harmonic transition-state theory on optB88-vdW//rev-vdW-DF2 gives the reaction AlH(iPr-amd)* → Al(iPr-amd)* + H* on Al/Cu-terminated η2-CuAl(001) (axes b < c < a) (iPr-amd: N,N'-diisopropylacetamidinate) (remark: the same calculation in rev-vdW-DF2 missed its lab check on barriers; the barrier may be far too high, as the path may not begin at the reactant's lowest pose) a log10 of the forward rate constant in s⁻¹ (200 °C) of 4.1, a log10 of the forward rate constant in s⁻¹ (300 °C) of 6.2, a log10 of the forward rate constant in s⁻¹ (400 °C) of 7.7 and a log10 of the backward rate constant in s⁻¹ (300 °C, per site at unit coverages) of 10.9.